First-principles data

DFT (PBEsol) predicts that monoclinic ordered In0.4Al0.6P0.4As0.6 [C2] (remark: without LO-TO splitting) has an ω_max(Γ) of 417 cm^-1.
PET-MAD-S 1.6 (machine-learned potential) predicts that orthorhombic Sr2MgBi2 [Cmc21] (remark: without LO-TO splitting) has an ω_max(Γ) of 227 cm^-1.
EAM (force field) predicts that monoclinic CoNi4Cu5 [C2/m] (remark: without LO-TO splitting) has an ω_max(Γ) of 301 cm^-1.
DFT (PBEsol) predicts that monoclinic Y3Zn2Si4 [C2/m] (remark: without LO-TO splitting) has an ω_max(Γ) of 444 cm^-1.
DFT (PBEsol) gives monoclinic Cu2SbTe3 [Cc] (remark: without LO-TO splitting) an ω_max(Γ) of 202 cm^-1.
DFT (PBEsol) predicts that Au2Cu2Sn3Bi [P3m1] (remark: without LO-TO splitting) has an ω_max(Γ) of 214 cm^-1.
PET-OMat-S (machine-learned potential) predicts that BaCuZn2 [R3m] (remark: without LO-TO splitting) has an ω_max(Γ) of 184 cm^-1.
PET-OMAD-S (machine-learned potential) gives orthorhombic HfRhAs [Pnma] (remark: without LO-TO splitting) an ω_max(Γ) of 258 cm^-1.
MACE-MPA-0+D3(BJ) (machine-learned potential) predicts that Bi2S2Se [R-3m] (remark: without LO-TO splitting) has an ω_max(Γ) of 260 cm^-1.
DFT (PBEsol) predicts that Mg3Y3CuZn2 [P-62m] (remark: without LO-TO splitting) has an ω_max(Γ) of 262 cm^-1.
MACE-MPA-0 (machine-learned potential) predicts that tetragonal Ni5Cu4 [I4/mmm] (remark: without LO-TO splitting) has an ω_max(Γ) of 235 cm^-1.
PET-OMat-S (machine-learned potential) gives tetragonal VPt8 [I4/mmm] (remark: without LO-TO splitting) an ω_max(Γ) of 182 cm^-1.
MACE-MPA-0 (machine-learned potential) gives rhombohedral MoNi2Si3 [R3m] (remark: without LO-TO splitting) an ω_max(Γ) of 346 cm^-1.
PET-OMAD-S (machine-learned potential) gives trigonal TiMo2SiC4 [P3m1] (remark: doubtful: it relaxed to a cell whose proportions differ from the given one's by over 8%; without LO-TO splitting) an ω_max(Γ) of 722 cm^-1.
DFT (PBEsol) predicts that orthorhombic Ir2Ni5Ga [Fmmm] (remark: without LO-TO splitting) has an ω_max(Γ) of 264 cm^-1.
DFT (PBEsol) predicts that tetragonal Y4ScCu5 [P4/mmm] (remark: without LO-TO splitting) has an ω_max(Γ) of 222 cm^-1.